DFT results

compound	symmetry	case	theory	remark	formation energy [eV]
rhenium nitride tetrachloride	I4	neutral interstitial oxygen, 24-atom supercell, elemental reference states	SevenNet-0 (machine-learned potential)	doubtful: it includes the strain energy of another functional's geometry	0.64
GeSi13	R3m	neutral Si vacancy (site 10 of 13), 42-atom cell, Si-rich	WC	doubtful: it includes the strain energy of another functional's geometry	3.38
Fe3CoB4	Amm2	neutral interstitial carbon, 24-atom supercell, elemental reference states	DFT-PBE	doubtful: it includes the strain energy of another functional's geometry	3.60
triiron nitride	P6322	neutral interstitial carbon, Fe-rich case, periodic cell with 24 atoms	MACE-MPA-0 (machine-learned potential)	-	0.13
CdZnSSe	P3m1	neutral vacancy on the cadmium sublattice (next to 3 S and 1 Se), 32-atom supercell, elemental reference states	DFT-PBEsol	doubtful: it includes the strain energy of another functional's geometry	3.70
SnSi5C6	P3m1	neutral native carbon interstitial, 36-atom supercell, elemental reference states	DFT-PBEsol	doubtful: it includes the strain energy of another functional's geometry	5.11
NbSSe	Pm	neutral Nb vacancy (next to 4 S and 2 Se), 36-atom cell, from the pure elements	PBE+D3(BJ)	doubtful: it relaxed to a cell whose proportions differ from the given one's by over 8%	5.11
Cd2ZnS2Se	P3m1	neutral vacancy on the selenium sublattice (site 2 of 2), 36-atom supercell, elemental reference states	DFT-PBEsol	-	1.99